Calculated properties

Crystal	Symmetry	System	Functional	Remark	Result
Mg3CdTe4	P-43m	Zr on Mg's site, an ordered alloy	r2SCAN+rVV10	-	zirconium Bader net charge at a total defect charge of +2 1.82 e; zirconium Bader net charge at a total defect charge of +1 1.60 e; zirconium Bader net charge at a total defect charge of 0 1.29 e
F-terminated m-ZrO$_{2}$(-111) (18.0 F nm⁻²)	-	top Zr atom (originally bonded to 6 F; already out on the surface, 6.4 Å from its lattice site) carrying 3 NH2 (the surface has 3 F fewer), after surface restructuring, in a cell of 1.33 nm²	r2SCAN+rVV10	includes a rearrangement of the surface; the surface has many rebuilt forms, and lower ones may exist; the surface is metastable, as it has a lower form	Bader net atomic charge (NAC) of Zr 2.68 e; sum of the Bader charges of the ligands -1.68 e; outward displacement of the Zr atom -0.80 angstrom; shortest surface bond of the Zr atom 2.04 angstrom; number of remaining Zr–surface bonds 2
β-ZrF$_{4}$(100) with one ZrF$_{4}$ adunit	-	added Zr atom (originally bonded to 6 F) carrying 4 HCOO (the surface has 4 F fewer), 1.54 nm² supercell	r2SCAN+rVV10	-	Bader net atomic charge (NAC) of Zr 2.83 e; sum of the Bader charges of the ligands -2.63 e; outward displacement of the Zr atom 0.45 angstrom; shortest surface bond of the Zr atom 2.09 angstrom; number of remaining Zr–surface bonds 2